DFT results

TaNb3N4 in Pmm2, neutral Nb vacancy (site 1 of 3), 32-atom cell, from the pure elements by PET-OMAD-S (machine-learned potential) → formation enthalpy 1.5 eV
Al1 In1 S4 Zn1 in No. 160, neutral antisite In on the Zn sublattice (InZn), 28-site supercell, all Δμ = 0 relative to the elemental phases by revPBE (remark: doubtful: it includes the strain energy of another functional's geometry) → formation enthalpy 1.3 eV
niobium phosphide (NbP) in No. 109, neutral missing P atom (VP), in the phosphorus-rich limit, using a cell of 36 atoms by PBEsol (remark: doubtful: it includes the strain energy of another functional's geometry) → formation enthalpy 4.5 eV
tetragonal lanthanum niobate, neutral missing La atom (VLa), 24-site supercell, all Δμ = 0 relative to the elemental phases by SCAN (remark: doubtful: it includes the strain energy of another functional's geometry) → formation enthalpy 16.1 eV
Ge1 Si13 in No. 8, neutral antisite Ge on the Si sublattice (GeSi) (site 4 of 13), in the silicon-rich limit, using a cell of 42 atoms by PBE (remark: doubtful: it includes the strain energy of another functional's geometry) → formation enthalpy -0.1 eV
Bi1 Ga3 P2 in No. 119, neutral missing Ga atom (VGa) (next to 2 Bi and 2 P), 30-site supercell, all Δμ = 0 relative to the elemental phases by PBEsol+D3(BJ) (remark: doubtful: it includes the strain energy of another functional's geometry) → formation enthalpy 1.3 eV
Pb3S2Se in I4/mmm, neutral Se vacancy, 30-atom cell, from the pure elements by PBE (remark: doubtful) → formation enthalpy 1.9 eV
K1 Li1 O6 Ta2 in No. 146, neutral antisite Li on the Ta sublattice (LiTa) (site 2 of 2), 30-site supercell, all Δμ = 0 relative to the elemental phases by PET-OMat-S (machine-learned potential) → formation enthalpy 11.2 eV
trirutile lithium hexafluorotitanate, neutral missing F atom (VF) (site 1 of 2), 36-site supercell, all Δμ = 0 relative to the elemental phases by SevenNet-l3i5 (machine-learned potential) → formation enthalpy 4.3 eV
Al1 C1 Hf1 Ta1 in No. 164, neutral antisite Al on the Ta sublattice (AlTa), 32-site supercell, all Δμ = 0 relative to the elemental phases by LDA (remark: doubtful: it includes the strain energy of another functional's geometry) → formation enthalpy 1.9 eV
InAlN2 in Cm, neutral In interstitial, 36-atom cell, from the pure elements by r²SCAN (remark: doubtful: it includes the strain energy of another functional's geometry) → formation enthalpy 7.6 eV
Cd1 S2 Zn1 in No. 156, neutral missing Cd atom (VCd) (site 4 of 4), 48-site supercell, all Δμ = 0 relative to the elemental phases by LDA (remark: doubtful: it includes the strain energy of another functional's geometry) → formation enthalpy 4.2 eV
Nb2 W3 in No. 139, neutral missing W atom (VW) (next to 8 W), in the tungsten-rich limit, using a cell of 25 atoms by LDA (remark: doubtful: it includes the strain energy of another functional's geometry) → formation enthalpy 4.9 eV
4H-germanium in No. 194, neutral Ge vacancy (VGe) (site 2 of 2), 32-site supercell, all Δμ = 0 relative to the elemental phases by Tersoff (force field) → formation enthalpy 3.6 eV
BTO (BaTiO3) in No. 6, neutral missing Ba atom (VBa), 30-site supercell, all Δμ = 0 relative to the elemental phases by r²SCAN (remark: doubtful: it includes the strain energy of another functional's geometry) → formation enthalpy 9.9 eV
P1 Ru2 Sb1 in No. 31, neutral missing P atom (VP), 32-site supercell, all Δμ = 0 relative to the elemental phases by MACE-MPA-0 (machine-learned potential) → formation enthalpy 3.1 eV
hexagonal graphite (carbon), neutral C self-interstitial (C_{i}), 36-site supercell, all Δμ = 0 relative to the elemental phases by LDA (remark: doubtful: it includes the strain energy of another functional's geometry) → formation enthalpy 7.2 eV
germanium monosulfide (GeS), neutral missing Ge atom (VGe) in a sheet, in the germanium-rich limit, using a cell of 32 atoms by PBE → formation enthalpy 1.7 eV
brucite-type H2CdO2, neutral O self-interstitial (O_{i}), -1.6% biaxial strain in the (0001) plane of the ordered structure, 45-atom supercell, referenced to the pure elements by PBE+D3(BJ) → formation enthalpy 1.1 eV
Ge1 O4 Ti1 in No. 65, neutral Li interstitial (Li_{i}), 24-site supercell, all Δμ = 0 relative to the elemental phases by PBEsol → formation enthalpy -1.2 eV
LiIn in Pm-3m, neutral In vacancy, 32-atom cell, In-rich by PBEsol (remark: doubtful: it includes the strain energy of another functional's geometry) → formation enthalpy 1.0 eV
Hf1 N3 Nb1 Zr1 in No. 44, neutral antisite Nb on the Hf sublattice (NbHf), 30-site supercell, all Δμ = 0 relative to the elemental phases by MACE-MPA-0 (machine-learned potential) → formation enthalpy 1.6 eV
In2AlNP2 in P3m1, neutral N-on-P antisite (next to 1 Al and 3 In), 24-atom cell, from the pure elements by r2SCAN+D3(BJ) (remark: doubtful: it includes the strain energy of another functional's geometry) → formation enthalpy -0.1 eV
Pb4 S2 Se1 Te1 in No. 160, neutral antisite Te on the S sublattice (TeS) (site 2 of 2), 32-site supercell, all Δμ = 0 relative to the elemental phases by MACE-MPA-0 (machine-learned potential) → formation enthalpy 0.4 eV
Ge2 Ir1 Ni7 Si6 in No. 6, neutral Si self-interstitial (Si_{i}), 32-site supercell, all Δμ = 0 relative to the elemental phases by MACE-MPA-0 (machine-learned potential) → formation enthalpy 2.5 eV
As6 Ga5 In1 in No. 157, neutral missing Ga atom (VGa) (site 2 of 2), 36-site supercell, all Δμ = 0 relative to the elemental phases by PBEsol → formation enthalpy 2.9 eV
Ge1 N2 O1 Si1 in No. 4, neutral missing O atom (VO), 30-site supercell, all Δμ = 0 relative to the elemental phases by SevenNet-0 (machine-learned potential) → formation enthalpy 5.0 eV
Al1 As1 Ga1 P1 in No. 25, neutral missing P atom (VP) (site 3 of 3), 24-site supercell, all Δμ = 0 relative to the elemental phases by r²SCAN (remark: doubtful: the cells may differ in a second way, such as a distortion that only some of them made, so their differences needn't come from the stated change) → formation enthalpy 4.0 eV
Ag1 Na1 Te1 in No. 129, neutral Te self-interstitial (Te_{i}), 24-site supercell, all Δμ = 0 relative to the elemental phases by PBE+D3(BJ) (remark: doubtful: it includes the strain energy of another functional's geometry) → formation enthalpy 1.3 eV
In1 K1 S2 in No. 166, neutral F interstitial (F_{i}), 28-site supercell, all Δμ = 0 relative to the elemental phases by SevenNet-l3i5+D3(BJ) (machine-learned potential) → formation enthalpy -2.5 eV
Mo1 S5 Te1 W2 in No. 8, neutral missing S atom (VS) (site 1 of 5), 27-site supercell, all Δμ = 0 relative to the elemental phases by PBE+D3(BJ) → formation enthalpy 3.2 eV
Cr1 Mo1 S2 Se2 in No. 156, neutral missing Se atom (VSe) (next to 3 Cr), 24-site supercell, all Δμ = 0 relative to the elemental phases by LAK (remark: doubtful: it includes the strain energy of another functional's geometry) → formation enthalpy -1.1 eV